Task: estimate the PBEsol on HSE06 geometries result for an O vacancy with added 2 H (charge +2; 6.8 Å into the amorphous InGaZnO4 from the interface; nearest its centre are H at 0.5 Å, In at 1.8 Å and H at 1.9 Å) in a stack of amorphous InGaZnO4 with an amorphous Al2O3 overlayer (remark: atoms' shifts narrowly missed their lab check; one small model of the interface; includes a wider rearrangement of the stack; atoms move off their sites).
Answer: In 3d ΔBE due to the defect (initial state, single atom, r = 1.8 Å from the defect centre) 0.82 eV, Zn 2p ΔBE due to the defect (initial state, single atom, r = 2.1 Å from the defect centre) 0.90 eV, O 1s ΔBE due to the defect (initial state, single atom, r = 2.2 Å from the defect centre) 1.44 eV, O 1s ΔBE due to the defect (initial state, single atom, r = 2.6 Å from the defect centre) 0.77 eV, Ga 2p ΔBE due to the defect (initial state, single atom, r = 2.7 Å from the defect centre) 0.50 eV and O 1s ΔBE due to the defect (initial state, single atom, r = 2.7 Å from the defect centre) 0.28 eV